Calculated properties

Q: What does r2SCAN+U shifted to the HSE06 gap give for Rb₂MnP₄O₁₂ in P2₁/c, monoclinic?
A: The absorption threshold for vertical transitions at α = 1 μm⁻¹ is 6.70 eV, the theoretical blueshift of the absorption onset from the bandgap is 1.13 eV, the absorption threshold for vertical transitions at α = 10 μm⁻¹ is 8.27 eV, the direct absorption coefficient at 589 nm is 0.00 per μm and the ideal PCE at 0.5 μm absorber thickness (direct transitions only) is 0.0 %.

Task: estimate the r2SCAN+rVV10 shifted to the HSE06 gap result for SbS₂₄I₃ in R3m, rhombohedral.
Answer: absorption threshold for vertical transitions at α = 1 μm⁻¹ 3.29 eV, theoretical blueshift of the absorption onset from the bandgap 0.08 eV, absorption threshold for vertical transitions at α = 10 μm⁻¹ 3.74 eV, direct absorption coefficient at 589 nm 0.00 per μm and ideal PCE at 0.5 μm absorber thickness (direct transitions only) 1.9 %

Task: estimate the r2SCAN shifted to the HSE06 gap result for CsSc(SeO₃)₂ in Pnma, orthorhombic.
Answer: absorption threshold for vertical transitions at α = 1 μm⁻¹ 5.90 eV, theoretical blueshift of the absorption onset from the bandgap 0.05 eV, absorption threshold for vertical transitions at α = 10 μm⁻¹ 5.99 eV, direct absorption coefficient at 589 nm 0.00 per μm and ideal PCE at 0.5 μm absorber thickness (direct transitions only) 0.0 %

Task: estimate the r2SCAN+rVV10 shifted to the HSE06 gap result for K₂NaYBr₆ in P2₁/c, monoclinic.
Answer: absorption threshold for vertical transitions at α = 1 μm⁻¹ 5.80 eV, theoretical blueshift of the absorption onset from the bandgap 0.04 eV, absorption threshold for vertical transitions at α = 10 μm⁻¹ 5.88 eV, direct absorption coefficient at 589 nm 0.00 per μm and ideal PCE at 0.5 μm absorber thickness (direct transitions only) 0.0 %

Task: estimate the r2SCAN shifted to the HSE06 gap result for LiCl in P63mc.
Answer: absorption threshold for vertical transitions at α = 1 μm⁻¹ 7.40 eV, theoretical blueshift of the absorption onset from the bandgap 0.05 eV, absorption threshold for vertical transitions at α = 10 μm⁻¹ 7.91 eV, direct absorption coefficient at 589 nm 0.00 per μm and ideal PCE at 0.5 μm absorber thickness (direct transitions only) 0.0 %

Q: What does r2SCAN shifted to the HSE06 gap with spin–orbit coupling give for Rb₃BiV₂O₈ in P-3m1, trigonal?
A: The absorption threshold for vertical transitions at α = 1 μm⁻¹ is 4.18 eV, the theoretical blueshift of the absorption onset from the bandgap is 0.02 eV, the absorption threshold for vertical transitions at α = 10 μm⁻¹ is 4.18 eV, the direct absorption coefficient at 589 nm is 0.00 per μm and the ideal PCE at 0.5 μm absorber thickness (direct transitions only) is 0.0 %.

Task: estimate the r2SCAN shifted to the HSE06 gap result for KPuTiO6 in P-31c.
Answer: absorption threshold for vertical transitions at α = 1 μm⁻¹ 3.23 eV, theoretical blueshift of the absorption onset from the bandgap 0.12 eV, absorption threshold for vertical transitions at α = 10 μm⁻¹ 3.43 eV, direct absorption coefficient at 589 nm 0.00 per μm and ideal PCE at 0.5 μm absorber thickness (direct transitions only) 2.7 %

Task: estimate the r2SCAN shifted to the HSE06 gap result for rutile MgF2 in P42/mnm.
Answer: absorption threshold for vertical transitions at α = 1 μm⁻¹ 9.79 eV, theoretical blueshift of the absorption onset from the bandgap 0.32 eV, absorption threshold for vertical transitions at α = 10 μm⁻¹ 10.29 eV, direct absorption coefficient at 589 nm 0.00 per μm and ideal PCE at 0.5 μm absorber thickness (direct transitions only) 0.0 %